DFT results

When GaN (P63mc) with Sn on 6.25% of the N sites (2.7×10²¹ cm⁻³) (periodic array of neutral dopants, at the undoped r2SCAN lattice, no spin-orbit coupling) is calculated with LAK on r2SCAN geometries (remark: not checked against measurements; one dopant per cell can't show mixed charge states), the number of mobile carriers per dopant in the bands of the host is 0.00.